Simulation summary

a collision-limit estimate on r2SCAN-D4//PBE0-D3(BJ) gives the gas-phase reaction Nb(OEt)5 → Nb(OEt)4 + OEt (remark: not checked against measurements) a log10 of an upper bound on the high-pressure rate constant in s⁻¹ (200 °C) of -19.9, a log10 of an upper bound on the high-pressure rate constant in s⁻¹ (300 °C) of -12.7 and a log10 of an upper bound on the high-pressure rate constant in s⁻¹ (400 °C) of -7.7.
RPBE//r2SCAN+rVV10 gives the etch step (*Ge)2GeCl2 + HCl(g) → (*Ge)GeCl3 + *GeH (HCl breaking the Ge-Ge back bond; once the site has reacted with 1 HCl) on mono-Cl-terminated Ge(100)-(2×1) (one Cl bonded to each dimer atom) (1.28 nm² slab cell) (remark: not checked against measurements; includes the strain of a crowded layer) an adsorption energy before reaction (negative if bound) of 0.06 eV and a reaction energy (from the separated reactants to the product) of 0.53 eV.
DFT-HSE06 gives an Y_Al center in w-AlN (minimum-energy configuration at every charge state) (remark: not checked against measurements) a change in formation energy at a hydrostatic volume change of -1.5% (charge +1, Fermi level at the valence band top) of 246 meV, a change in formation energy at a hydrostatic volume change of +1.5% (charge +1, Fermi level at the valence band top) of -239 meV, a change in formation energy at -2% biaxial strain in the (001) plane (charge +1, Fermi level at the valence band top) of 377 meV, a change in formation energy at -1% strain under uniaxial stress along [100] in the most favourable orientation (charge +1, Fermi level at the valence band top) of 54 meV and a change in formation energy at +1% strain under uniaxial stress along [100] in the most favourable orientation (charge +1, Fermi level at the valence band top) of -77 meV.
rev-vdW-DF2 gives Mo/N-terminated β-Mo2N(001) with adsorbed Mo(NH2)F3 a net Bader charge on the adsorbate of -1.20 e, a work function change on adsorption (one adsorbate per 1.08 nm²) of -0.16 eV and a highest harmonic wavenumber of the adsorbate of 3397 cm-1.
DD-r2SCAN gives the N_O-V_O associate in theta-Al2O3 (minimum-energy configuration at every charge state) (remark: not checked against measurements) a lowest principal value of the elastic dipole (positive if it expands the crystal) (charge +1, Fermi level at the valence band top) of 1.2 eV, a middle principal value of the elastic dipole (positive if it expands the crystal) (charge +1, Fermi level at the valence band top) of 3.6 eV and a highest principal value of the elastic dipole (positive if it expands the crystal) (charge +1, Fermi level at the valence band top) of 9.5 eV.
RPBE//rev-vdW-DF2 predicts that CH3CH(CH3)NC(CH3)N adspecies on the Al termination of CuAl2(001) (theta phase) (remark: the same calculation in rev-vdW-DF2 missed its lab check) has a formation energy (against CH4(g), NH3(g) and H2(g)) of 4.49 eV.
DFT-r2SCAN predicts that an O atom (bonded to 1 In, 2 Ga and 1 Zn; 2.82 Å from the defect) at an O vacancy (charge 0; the missing O was bonded to 1 In, 1 Ga and 1 Zn; nearest metals Ga at 1.5 Å, Zn at 1.8 Å, In at 1.8 Å, In at 3.4 Å and Zn at 3.4 Å) in amorphous InGaZnO4 (cooled at 3 K/ps) (remark: such values missed their lab check; a learned potential made the glass) has a quadrupole coupling C_Q of ¹⁷O of 2.59 MHz and a field-gradient asymmetry η of 0.69.
DFT-r2SCAN predicts that an H atom (neighbours Zn at 1.89 Å (which has 5 O), Zn at 2.18 Å (4 O); nearest O at 2.19 and 2.48 Å) with the most spin in its sphere at interstitial H (charge 0; as H on metal; nearest metals Zn at 1.9 Å, Zn at 2.2 Å, Zn at 2.7 Å, Zn at 2.7 Å and Zn at 2.9 Å) in amorphous In-Zn oxide (In:Zn = 1:3) (remark: a learned potential made the glass; this form is never the stable one in HSE06) has a net s spin on the atom (in its PAW sphere) of 0.278 electrons.
DFT-PBEsol predicts that BaAlGe (P-6m2) (r2SCAN structure) (remark: the lattice has imaginary phonons at 295 K in one or more functionals) has a ballistic conductance per area (across the (0001) plane) of 0.232 ×10¹⁵ S/m², a ballistic conductance per area (across the (10-10) plane) of 0.408 ×10¹⁵ S/m², a ballistic conductance per area (across the (11-20) plane) of 0.404 ×10¹⁵ S/m² and a ballistic conductance per area (across the (10-11) plane) of 0.366 ×10¹⁵ S/m².
RPBE on rescaled r2SCAN geometries gives an extra C atom in amorphous W2N (in one cell, at the most stable site, with nearby atoms W 2.12, W 2.14, W 2.16, W 2.17, W 2.18, W 2.19 Å away, without zero-point energy) (remark: not checked against measurements; a learned potential made the glass) a solution energy at the most stable site (per atom, from diamond) of -1.34 eV.
r2SCAN+rVV10 gives a freestanding (001)-oriented Hf0.5Zr0.5O2 thin film 6 cation layers thick, cut from the ferroelectric orthorhombic Pca2_1 phase (polar axis c, Hf and Zr in alternate planes, at -1.5% biaxial strain, bare, faces named by its polarization as cut) (remark: not checked against measurements) an energy of the equally strained crystal that it was cut from relative to the bulk monoclinic (P21/c) phase without strain of 63.1 meV per cation.
DFT-r2SCAN gives an unsupported 1.24-nm-thick nanosheet with (111) faces, made of Cu (Fm-3m) (6 atomic layers thick, top surface covered by an ordered nitrogen overlayer at 9 atoms nm⁻², T = 300 K, current ∥ [10-1], from atomic-sphere projections) (remark: the adsorbed layer is unstable against desorbing as molecules) a share of the ballistic conductance (on the adsorbed N) of 9.8 %, a share of the ballistic conductance (layer 1 from the top) of 16.1 %, a share of the ballistic conductance (layer 2 from the top) of 12.6 %, a share of the ballistic conductance (layer 3 from the top) of 15.9 %, a share of the ballistic conductance (layer 4 from the top) of 15.6 % and a share of the ballistic conductance (layer 5 from the top) of 15.0 %.
scalar-relativistic PBE0 gives an isolated neutral Ni–Br atom pair (lowest-energy electronic solution found, classical scattering integral over the repulsive part of the pair potential, energy as E_CM) (remark: not checked against measurements) a momentum-transfer cross section (at 100 eV) of 3.63 Å², a momentum-transfer cross section (at 300 eV) of 2.32 Å², a momentum-transfer cross section (at 1000 eV) of 1.30 Å² and a momentum-transfer cross section (at 3000 eV) of 0.661 Å².
DFT-r2SCAN predicts that amorphous HfSiO4 with one added Rh atom (charge state +1, ground-state site in each structural model, averaged over models) (remark: a learned potential made the glass) has a Bader charge of Rh of 0.73 e and a net spin moment of 2 μB.
DFT-PBEsol predicts that Zn_i migration in cubic BN (path: the lowest for long-range travel, charge +2) (remark: not checked against measurements) has a migration barrier of 1.47 eV.
transition-state theory on PBE0-D3(BJ)//ωB97M-V predicts that the gas-phase reaction Se(OiPr)2 + NH3 → Se(NH2)(OiPr) + iPrOH (remark: not checked against measurements; the barrier from the reactants' complex may be much higher) has a log10 of the rate per molecule in s⁻¹ under 100 Pa of the co-reactant (200 °C) of -11.9, a log10 of the rate per molecule in s⁻¹ under 100 Pa of the co-reactant (300 °C) of -9.4 and a log10 of the rate per molecule in s⁻¹ under 100 Pa of the co-reactant (400 °C) of -7.7.